First-principles data

Q: What does RPBE give for a silicon dangling bond back-bonded to three silicon atoms near the interface of Al₂O₃ with Si(001) (0.9 Å into the Si from interface 1, the upper (001) face of Si against Al2O3, total charge 0, reaction: Si-H + H2O → Si-OH + H2) (remark: one path at one site in one model; not checked against measurements)?
A: The energy difference between final and initial states, E_f − E_i is -0.21 eV.

Q: What does r2SCAN+rVV10 give for a Ga DB backed by three N atoms near the interface of Si₃N₄ with the polar faces of Al₀.₂₅Ga₀.₇₅N (0.6 Å into the Al0.25Ga0.75N from interface 1, the metal face, (0001), of Al0.25Ga0.75N against Si3N4, total charge 0, reaction: among the atoms of Ga• + HF, a step that breaks Al-H and N-H and forms H-H) (remark: one path at one site in one model; a carrier stays in the bands, so the reacting atoms have another charge; not checked against measurements)?
A: The energy difference between final and initial states, E_f − E_i is 0.89 eV.

Q: What does HSE06 give for oxygen vacancy near the a-HfO₂/a-InGaZn₄O₇ interface (1.8 Å into the amorphous HfO2 from interface 2, total charge +1, reaction: H in the O vacancy → the vacancy + H on a nearby anion) (remark: one path at one site in one model; the products have a lower arrangement; not checked against measurements)?
A: The energy difference between final and initial states, E_f − E_i is -0.44 eV.

Q: What does r2SCAN+rVV10 give for an O vacancy near the interface of amorphous SiO2 on amorphous InGaZnO4 (model 2) (0.5 Å into the amorphous InGaZnO4 from interface 2, total charge 0, reaction: among the atoms of the O vacancy + H2, a step that breaks In-Si, Zn-O and H-H and forms In-O, In-O, In-O, In-H, Zn-O, Zn-O and Si-H) (remark: one path at one site in one model; not checked against measurements)?
A: The energy difference between final and initial states, E_f − E_i is -0.98 eV.

Task: estimate the HSE06 result for vacant O site near the junction of Si₄O₅N₂ with the (001) surface of Si (4.7 Å into the amorphous Si4O5N2 from interface 1, total charge +1, reaction: among the atoms of Si-H-Si, a step that breaks Si-H and forms N-H) (remark: one path at one site in one model; the products have a lower arrangement; not checked against measurements).
Answer: energy difference between final and initial states, E_f − E_i 1.86 eV

Task: estimate the HSE06 result for •Si≡(Ge,O,Si) dangling bond near the interface of the HfO₂/SiO₂/Si₀.₇₅Ge₀.₂₅(001) stack with the Si₀.₇₅Ge₀.₂₅ strained to Si (0.6 Å into the Si0.75Ge0.25 from interface 1, the upper (001) face of Si0.75Ge0.25 against SiO2, total charge -1, reaction: Si-H + H in a bond of the channel → bare Si + H2) (remark: one path at one site in one model; the bonds that change differ from those named; an end point may not be fully relaxed; this method missed its lab check).
Answer: energy difference between final and initial states, E_f − E_i -0.96 eV

Q: What does LC-ωPBE give for silicon dangling bond with two Si neighbors and one O neighbor, near the interface between Si(001) and SiO₂ (1.2 Å into the Si from interface 1, total charge 0, reaction: Si• + NH3 → Si-NH2 + H) (remark: one path at one site in one model; the released atom ends up bonded, not free; an end point may not be fully relaxed; the path dips below its end; not checked against measurements)?
A: The energy difference between final and initial states, E_f − E_i is -0.16 eV.

Task: estimate the HSE06 result for an O vacancy near the interface of the (001) face of monoclinic HfO₂ on amorphous SiO₂ (0.6 Å into the amorphous SiO2 from interface 1, total charge 0, reaction: the O vacancy + H2 → 2 H on its cations) (remark: one path at one site in one model; not checked against measurements).
Answer: energy difference between final and initial states, E_f − E_i -1.52 eV

Task: estimate the r2SCAN result for a Ge dangling bond (backed by three Ge) near the interface of GeO2 on Ge(001) (1.5 Å into the Ge from interface 2, total charge 0, reaction: Ge• + H2O → Ge-OH + H) (remark: one path at one site in one model; the released atom ends up bonded, not free; an end point may not be fully relaxed; the path dips below its end; not checked against measurements).
Answer: energy difference between final and initial states, E_f − E_i 1.01 eV

Q: What does HISS give for a Si dangling bond (backed by two Si and one Ge) near the interface of HfO2/SiO2 on Si0.5Ge0.5(001) strained to Si (0.6 Å into the Si0.5Ge0.5 from interface 4, the lower (001) face of Si0.5Ge0.5 against SiO2, total charge 0, reaction: Si• + H2 → Si-H + H) (remark: one path at one site in one model; the released atom ends up bonded, not free; the products have a lower arrangement; the same calculation in HSE06 missed its lab check)?
A: The energy difference between final and initial states, E_f − E_i is 0.30 eV.

Task: estimate the r2SCAN+rVV10 result for an unsaturated bond on a Si atom bonded to three O atoms, close to the interface of SiO₂ on Si₀.₇₅Ge₀.₂₅(001) strained to match Si (3.6 Å into the amorphous SiO2 from interface 2, total charge 0, reaction: Si• + HCl → Si-Cl + H) (remark: one path at one site in one model; the released atom ends up bonded, not free; an end point may not be fully relaxed; the path dips below its start; not checked against measurements).
Answer: energy difference between final and initial states, E_f − E_i -1.37 eV

Q: What does RPBE give for normal Zn-O bond near the interface of a-Al₂O₃ on a-InGa₃Zn₂O₈ (0.5 Å into the amorphous InGa3Zn2O8 from interface 2, total charge 0, reaction: among the atoms of Zn-O + H2O, a step that breaks O-Al, Al-O and O-H and forms In-O, O-Al and O-H) (remark: one path at one site in one model; not checked against measurements)?
A: The energy difference between final and initial states, E_f − E_i is 0.18 eV.

Task: estimate the r2SCAN result for oxygen vacancy near the a-HfO₂/a-InGaZnO₄ interface (6.3 Å into the amorphous InGaZnO4 from interface 1, total charge +2, reaction: H in the O vacancy + H on a nearby anion → the vacancy + H2) (remark: one path at one site in one model; the end was held apart, and is no minimum; the H2 is bound to the site; not checked against measurements).
Answer: energy difference between final and initial states, E_f − E_i 1.56 eV

Q: What does r2SCAN give for a regular Al-O bond near the interface of Al2O3 on Al0.25Ga0.75N(0001) (1.6 Å into the amorphous Al2O3 from interface 1, the Ga face, (0001), of Al0.25Ga0.75N against Al2O3, total charge 0, reaction: among the atoms of Al-O + HF, a step that breaks O-Al, Al-F, O-H and Al-F and forms O-H, O-Al, Al-F and Al-F) (remark: one path at one site in one model; not checked against measurements)?
A: The energy difference between final and initial states, E_f − E_i is 2.16 eV.

Q: What does HSE06 give for a near-interface C dangling bond with three Si back-bonds at Al₂O₃/4H-SiC(0001) (1.0 Å into the 4H-SiC from interface 2, the C face, (000-1), of 4H-SiC against Al2O3, total charge 0, reaction: among the atoms of C• + H2, a step that breaks C-H and Al-H and forms C-H, Al-H and Al-H) (remark: one path at one site in one model; the dangling bond's spin starts on another atom; an end point may not be fully relaxed; the path dips below its start; this method missed its lab check)?
A: The energy difference between final and initial states, E_f − E_i is -0.60 eV.

Q: What does HSE06 give for a dangling-bond center Ga2Al≡As• near the interface between Al₂O₃ and an As-terminated GaAs(001) substrate (1.0 Å into the GaAs from interface 2, the lower As-terminated (001) face of GaAs against Al2O3, total charge 0, reaction: As• + H2O → As-OH + H) (remark: one path at one site in one model; the released atom ends up bonded, not free; an end point may not be fully relaxed; the end is hardly a minimum; the path dips below its start; the reactants have a lower arrangement; the products have a lower arrangement; not checked against measurements)?
A: The energy difference between final and initial states, E_f − E_i is 1.10 eV.

Task: estimate the HSE06 result for oxygen vacancy near the a-Al₂O₃/a-InGaZn₄O₇ interface (0.1 Å into the amorphous Al2O3 from interface 1, total charge +2, reaction: H in the O vacancy + H on a nearby anion → the vacancy + H2) (remark: one path at one site in one model; an end point may not be fully relaxed; the path dips below its start; not checked against measurements).
Answer: energy difference between final and initial states, E_f − E_i 0.26 eV

Q: What does HSE06 give for a regular Si-O bond near the interface of SiO2 on the polar faces of GaN (1.3 Å into the amorphous SiO2 from interface 1, the Ga face, (0001), of GaN against SiO2, total charge 0, reaction: among the atoms of Si-O + H2, a step that breaks Ga-O and H-H and forms Ga-H and O-H) (remark: one path at one site in one model; not checked against measurements)?
A: The energy difference between final and initial states, E_f − E_i is 0.12 eV.

Q: What does HSE06 give for normal In-O bond near the interface of a-Al₂O₃ on a-In₃GaZn₂O₈ (3.3 Å into the amorphous In3GaZn2O8 from interface 2, total charge 0, reaction: In-O + H2 → In-H + H-O) (remark: one path at one site in one model; the bonds that change differ from those named; an end point may not be fully relaxed; the path dips below its end; not checked against measurements)?
A: The energy difference between final and initial states, E_f − E_i is -0.01 eV.

Task: estimate the LC-ωPBE result for an O_3≡Si• defect near the interface of SiO₂ on the polar faces of 4H-SiC (4.6 Å into the amorphous SiO2 from interface 1, the Si face, (0001), of 4H-SiC against SiO2, total charge 0, reaction: Si• + HF → Si-F + H) (remark: one path at one site in one model; the released atom ends up bonded, not free; an end point may not be fully relaxed; the reactants have a lower arrangement; not checked against measurements).
Answer: energy difference between final and initial states, E_f − E_i -3.39 eV

Q: What does HSE06 give for normal In-O bond near the interface of a-HfO₂ on a-In₃GaZn₂O₈ (2.3 Å into the amorphous In3GaZn2O8 from interface 1, total charge 0, reaction: among the atoms of In-O + HF, a step that breaks O-H and forms O-H) (remark: one path at one site in one model; not checked against measurements)?
A: The energy difference between final and initial states, E_f − E_i is 0.43 eV.

Task: estimate the HISS result for oxygen vacancy near the a-HfO₂/a-Al₂O₃ interface (0.1 Å into the amorphous Al2O3 from interface 1, total charge 0, reaction: the O vacancy + H2 → 2 H on its cations) (remark: one path at one site in one model; not checked against measurements).
Answer: energy difference between final and initial states, E_f − E_i -1.39 eV

Q: What does HSE06 give for a Si DB backed by three N atoms near the interface of Si₃N₄ with the polar faces of GaN (5.1 Å into the amorphous Si3N4 from interface 2, the N face, (000-1), of GaN against Si3N4, total charge 0, reaction: Si• + HF → Si-F + H) (remark: one path at one site in one model; the start was held apart, and is no minimum; the path dips below its start; not checked against measurements)?
A: The energy difference between final and initial states, E_f − E_i is -0.21 eV.

Task: estimate the RPBE result for a silicon dangling bond back-bonded to three silicon atoms near the interface of HfO₂ with Si(001) (0.6 Å into the Si from interface 1, the upper (001) face of Si against HfO2, total charge 0, reaction: among the atoms of Si• + HF, a step that breaks Si-Si, Hf-F and O-H and forms Si-F, Si-H and O-Hf) (remark: one path at one site in one model; an end point may not be fully relaxed; the path dips below its end; not checked against measurements).
Answer: energy difference between final and initial states, E_f − E_i -0.02 eV

Task: estimate the HISS result for a Si dangling bond (backed by two Si and one O) near the interface of HfO2/SiO2 on Si(001) (0.5 Å into the Si from interface 4, the lower (001) face of Si against SiO2, total charge 0, reaction: Si-H + NH3 → Si-NH2 + H2) (remark: one path at one site in one model; the molecule starts bonded to another atom; the products have a lower arrangement; not checked against measurements).
Answer: energy difference between final and initial states, E_f − E_i 1.71 eV